DFT results

V2GaC in R-3m; r2SCAN; density of electronic states g(E) within roughly 0.2 eV on either side of the Fermi level: 0.602 states/eV per atom; ⟨v_F⟩: 3.280 10⁵ m/s
NbIr2Al in Fm-3m; PBEsol; density of electronic states g(E) within roughly 0.2 eV on either side of the Fermi level: 1.428 states/eV per atom; ⟨v_F⟩: 2.305 10⁵ m/s
In3Ag2Co2Sb3 in No. 156, -1.2% axial strain in the [1-100] direction; rVV10; density of electronic states g(E) within roughly 0.2 eV on either side of the Fermi level: 0.547 states/eV per atom
HfTi2Cr2N5 in No. 160, (10-10) plane strained biaxially by -3.6%, remaining dimensions unchanged; r2SCAN; density of electronic states g(E) within roughly 0.2 eV on either side of the Fermi level: 0.268 states/eV per atom; spin polarization around the Fermi energy: -26.95 %; largest on-site spin moment: 2.260 μ_B; half-trace of the in-plane stress tensor (compression negative): -27.98 GPa
MgNi2B2 in I4/mmm; LDA (VWN); density of electronic states g(E) within roughly 0.2 eV on either side of the Fermi level: 0.541 states/eV per atom
Mo3Pt5 in No. 65; BEEF-vdW; density of electronic states g(E) within roughly 0.2 eV on either side of the Fermi level: 1.172 states/eV per atom; structural energy difference relative to the P4/mmm form: 107.7 meV atom⁻¹
La2Pd4GaAl3 in No. 115; HSE06; density of electronic states g(E) within roughly 0.2 eV on either side of the Fermi level: 0.476 states/eV per atom
ZrPdAuTl in F-43m; r2SCAN; density of electronic states g(E) within roughly 0.2 eV on either side of the Fermi level: 0.401 states/eV per atom; ⟨v_F⟩: 6.551 10⁵ m/s
Pd2Au3AgIn3 in No. 189, at 5 GPa; vdW-DF3-opt1; density of electronic states g(E) within roughly 0.2 eV on either side of the Fermi level: 0.322 states/eV per atom
NbSn2SSe5 in No. 156, at 3 GPa; rev-vdW-DF2; density of electronic states g(E) within roughly 0.2 eV on either side of the Fermi level: 0.270 states/eV per atom
SrPdPO6 in No. 149; HSE06 (remark: doubtful: the average over energy may be far from the value at the Fermi level itself, and can even change the other way); density of electronic states g(E) within roughly 0.2 eV on either side of the Fermi level: 0.440 states/eV per atom
MgTiZn in No. 129, keeping the MgHfZn lattice; TM; density of electronic states g(E) within roughly 0.2 eV on either side of the Fermi level: 0.719 states/eV per atom
VSn in P6/mmm, +2% biaxial strain in the (10-10) plane; PBEsol; density of electronic states g(E) within roughly 0.2 eV on either side of the Fermi level: 0.861 states/eV per atom; strain energy per atom: 10.80 meV atom⁻¹; half-trace of the in-plane stress tensor (compression negative): 4.377 GPa
Ag2MoBr6 in No. 148, +0.5% axial strain in the [11-20] direction; rev-vdW-DF2; density of electronic states g(E) within roughly 0.2 eV on either side of the Fermi level: 0.521 states/eV per atom; spin polarization around the Fermi energy: 99.87 %; largest on-site spin moment: 1.775 μ_B; strain energy per atom: 0.041 meV atom⁻¹; uniaxial stress (+ tensile, − compressive): 0.129 GPa
Co3NP in No. 63; r2SCAN; density of electronic states g(E) within roughly 0.2 eV on either side of the Fermi level: 0.297 states/eV per atom; G_VRH: 110.1 GPa; E_VRH: 290.2 GPa; ν_VRH: 0.318; aggregate compressional wave velocity V_P: 7.281 km/s; transverse acoustic velocity v_T in polycrystalline form: 3.761 km/s
Hf5Cd4Al in No. 123, (001) biaxial strain, ε = +0.5%; HSE06; density of electronic states g(E) within roughly 0.2 eV on either side of the Fermi level: 0.713 states/eV per atom; strain energy per atom: 0.476 meV atom⁻¹; half-trace of the in-plane stress tensor (compression negative): 0.378 GPa